Simulation summary

Formula, Symmetry, Theory, Result
InLi, Pm-3m, r2SCAN, modulus of rigidity 21 GPa; Young's modulus (Y) 53 GPa
AlCuLu2, P4/mmm, r2SCAN, magnetic moment 0.00 μB per atom
TiMn8Sr5Ba4O27, R-3m, r2SCAN, bulk modulus B0 105 GPa
AgCuNb (10-12) surface, P-6m2, r2SCAN, surface energy σ 1.86 J/m^2